First-principles data

[LAK on r2SCAN geometries] a-InGaZnO₄ at a low density of 4.75 g/cm³, In atom (neighbours O at 1.99, 2.03, 2.07 and 2.15 Å; nearest metal Ga at 2.90 Å; 4.58 Å from the defect) at an O vacancy (charge +1; the missing O was bonded to 1 In, 1 Ga and 1 Zn; nearest metals Zn at 1.9 Å, In at 2.1 Å, Ga at 2.1 Å, Ga at 3.1 Å and Zn at 3.7 Å) (remark: not checked against measurements; a learned potential made the glass; the isotropic part lacks core polarization; this form is never the stable one in HSE06): isotropic part of the ¹¹⁵In hyperfine tensor = 31.1 MHz, ¹¹⁵In A-tensor principal value (smallest by absolute value) = 28.5 MHz, ¹¹⁵In A-tensor principal value (middle by absolute value) = 29.8 MHz, A_max(¹¹⁵In) (hyperfine principal value of largest magnitude) = 34.9 MHz
[harmonic transition-state theory on rev-vdW-DF2] reaction SiBr* + H* → HBr* + Si* on Si-terminated TiSi(210) (axes b < c < a) (remark: this method missed its lab check on barriers; only an estimate, as no saddle converged): log10 of the forward rate constant in s⁻¹ at 200 °C, per site at unit coverages = 1.4, log10 of the forward rate constant in s⁻¹ at 300 °C, per site at unit coverages = 3.6, log10 of the forward rate constant in s⁻¹ at 400 °C, per site at unit coverages = 5.2, log10 of the backward rate constant in site⁻¹ s⁻¹ at 300 °C and unit coverages = 11.7
[transition-state theory on rev-vdW-DF2//r2SCAN+rVV10] clean TiN (100) facet, reaction [C2H3O2]* + Mo(NtBu)2(NMe2)2 → NMe2* + [C2H3O2]Mo(NtBu)2(NMe2)* (Mo(NtBu)2(NMe2)2 = bis(tert-butylimido)bis(dimethylamido)molybdenum) at a full inhibitor layer of acetic acid (bound by AcOH → C2H3O2* + ½ H2; 5.6 per nm²), less one molecule per cell,, 1.78 nm² periodic slab, gas held at 10 Pa (remark: not checked against measurements; other bonds change too; the product can fall back, so it assumes a further step that takes 1 s; with estimated vibrations): log10 of the site-normalized net reaction rate in s⁻¹ at 150 °C, with competing channels neglected = -23.8, log10 of the site-normalized net reaction rate in s⁻¹ at 250 °C, with competing channels neglected = -20.9, log10 of the site-normalized net reaction rate in s⁻¹ at 350 °C, with competing channels neglected = -20.2
[HSE06] Ta₂CrB₂ [P4/mbm], geometry optimized at the r²SCAN level: (ρ₀λ)_a, constant mean free path = 30.0 ×10⁻¹⁶ Ω m², c-axis ρ₀λ figure of merit in the constant-mean-free-path approximation = 33.6 ×10⁻¹⁶ Ω m², ρλ product (constant mean free path, from the direction-averaged conductivity) = 31.1 ×10⁻¹⁶ Ω m²
[r2SCAN] beta-silicon nitride, O atom occupying a N lattice site (ON), at the N site with 3 Si neighbors (average distance 1.73 Å), spin moment 1 μB in the 0 charge state and 0 μB in the -1 charge state (remark: one charge is never the lowest (negative U); such values missed their lab check): Franck–Condon shift dFC in charge state 0, from the geometry of charge state -1 = 1.21 eV, Huang–Rhys S of the final charge state 0 after a vertical transition at the geometry of charge state -1 = 23, effective phonon energy ħΩ in charge state 0, along the 0/-1 configuration coordinate = 47 meV, Franck–Condon shift dFC in charge state -1, from the geometry of charge state 0 = 1.24 eV, Huang–Rhys S of the final charge state -1 after a vertical transition at the geometry of charge state 0 = 23, effective phonon energy ħΩ in charge state -1, along the 0/-1 configuration coordinate = 48 meV
[rev-vdW-DF2] CH₂C(CH₂)NCHC on Ni-terminated δ-Ni₂Si(100), indexed with b < a < c (remark: this method missed its lab check; the surface itself rearranges): formation energy E_f with respect to gaseous CH₄, NH₃ and H₂ = 6.13 eV
[DD-PBE0 on HSE06 geometries] diamond cubic silicon, N-Zn pair (NSi–ZnSi), charge 0, spin 1/2, about Cs symmetry, nucleus: Zn with 3 Si at 2.39 to 2.48 Å and 1 N at 2.40 Å, part of the defect, 2.48 Å from the atom with the most spin: ⁶⁷Zn quadrupolar coupling constant CQ = -30.2 MHz, net spin within the atom's Voronoi cell = 0.104 electrons
[r2SCAN + dilute-defect thermodynamics] Al3Zr [Pm-3m], Al vacancy (remark: not checked against measurements): low-T effective defect formation energy, E_f^eff, for the on-stoichiometry crystal = 0.60 eV